First-principles data

| Compound | Symmetry | System | Method | Phonon frequency at 50% of cumulative κ_lat (grain size 100 nm) [cm-1] | Phonon frequency at 90% of cumulative κ_lat (grain size 100 nm) [cm-1] |
|---|---|---|---|---|---|
| Mn2Ga2S5 | P-3m1 | at 300 K | r2SCAN+rVV10 | 82 | 139 |
| ZnPdGaO4 | C2/m | at 600 K | DFT-r2SCAN | 83 | 215 |
| F5MgSb | P2_1/c | absolute temperature 300 K | DFT-r2SCAN | 55 | 239 |
| MnGe2Se4 | R-3m | at 300 K | r2SCAN+rVV10 | 70 | 105 |
| Li3BO3 | P21/c | at 600 K | DFT-r2SCAN | 101 | 273 |
| MoNiO6Sr2 | I4/m | absolute temperature 300 K | r2SCAN+U | 110 | 305 |
| Ni2O15P5 | P2/c | absolute temperature 600 K | r2SCAN+U | 63 | 199 |
| AgTaWO6 | R3 | at 300 K | DFT-r2SCAN | 111 | 329 |